{"formula": "InGaSTe2", "sg": "Cc", "xc": "r2SCAN+D4", "remark": "doubtful: it includes the strain energy of another functional's geometry", "energy of mixing from Ga2STe2 and In2STe2 in the Cc structure [meV/atom]": 2.224}